Computed values

According to SevenNet-0 (machine-learned potential), the (110) surface of YHg (Pm-3m) (10.4 Å film) has a specific surface energy of 0.62 J/m2.